When the Ti-Mo-Al compound TiMoAl in P63/mmc is calculated with DFT (r2SCAN), the resistivity times mean free path, ρλ (along c) is 17.18 10⁻¹⁶ Ω m².